Computed values

CH3CeO7S in P43
functional: r²SCAN+U
formation enthalpy: -1.86 eV/atom

Sr2Pd4CuAs3 in P-4m2
functional: r2SCAN
formation enthalpy: -0.76 eV/atom